At the PET-OMat-S (machine-learned potential) level, AlAgCo$_{2}$ (P3m1) shows a G$_{VRH}$ of 48.39 GPa, a Young's modulus E in the Hill approximation of 129.9 GPa, a second-order elastic constant C$_{11}$ of 198.7 GPa, a second-order elastic constant C$_{12}$ of 117.8 GPa, a second-order elastic constant C$_{13}$ of 93.41 GPa and a second-order elastic constant C$_{33}$ of 227.6 GPa.
At the LDA level, Mo$_{3}$Se$_{3}$I (R$\bar{3}$) shows a DOS within ~0.4 eV of E$_{F}$ of 0.504 states/eV per atom.
According to PBEsol, a neutral vacant Sr site (13-fold site) in InZnSr$_{4}$ (P4/mmm) (24-atom cell) has a DOS within ~0.4 eV of E$_{F}$ of 0.894 states/eV per atom.
At the PET-OMat-S+D3(BJ) (machine-learned potential) level, a (11$\bar{2}$0)-oriented surface of Al$_{2}$In$_{3}$P$_{3}$Sb$_{2}$ (R3m) (4.2 Å film) shows an E$_{surf}$ of 0.59 J m-2.